Simulation summary

According to SCAN+rVV10, cubic CaHF (No. 216) has a theoretical energy band gap of 5.09 eV.
At the GGA-PBEsol level, hexagonal Zr2PbP (No. 194) ((10-10)-plane biaxial strain: -1.5%, cell clamped out of plane) shows a theoretical energy band gap of 0.00 eV.
According to r2SCAN+rVV10, triclinic Fe2As2TeSe (No. 2) has a theoretical energy band gap of 0.82 eV.
At the HSE06 level, tetragonal Sr2MnNbO6 (No. 87) shows a theoretical energy band gap of 1.96 eV.
According to sX-LDA, monoclinic CsKLaBiSe4 (No. 10) has a theoretical energy band gap of 2.08 eV.
According to HSE06, tetragonal FeSi5 (No. 140) has a theoretical energy band gap of 0.00 eV.
At the HSE06 level, rhombohedral V3CoGaTe8 (No. 160) shows a theoretical energy band gap of 0.00 eV.
Measurements on NbS2 (phase not stated) at ambient pressure find a band gap of 0 eV (a metal, no gap). At the HSE06+D3(BJ) level, 3R-NbS2 (R3m) (at 4 GPa) shows a theoretical energy band gap of 0.00 eV.
According to GGA-PBEsol, monoclinic Sr2BiSbO4BrCl (No. 6) has a theoretical energy band gap of 3.36 eV.
At the HSE06@PBE level, a sheet of SnPbSe2 (keeping the SnHgSe2 lattice) shows a theoretical energy band gap of 0.85 eV.
At the TASK level, trigonal Sn2PtS3Se3 (No. 156) shows a theoretical energy band gap of 0.85 eV.
Experiment gives Ag2Cu2O3 (I41/amd) an optical gap of 2.2 eV (direct, RF sputtered film). According to MS1, tetragonal Ag2Cu2O3 (No. 141) has a theoretical energy band gap of 0.00 eV.
According to HSE06+D3(BJ), rhombohedral ScSbSeTe2 (No. 166) has a theoretical energy band gap of 0.00 eV.
According to MS0, trigonal Cs2LiVI6 (No. 164) (ε_[0001] = +3%, uniaxial) has a theoretical energy band gap of 0.00 eV.
According to r2SCAN+D3(BJ), W2SSe3 (P3m1) has a theoretical energy band gap of 1.05 eV.
According to revTPSS, trigonal Ni2Pd4Cu3In3 (No. 156) has a theoretical energy band gap of 0.00 eV.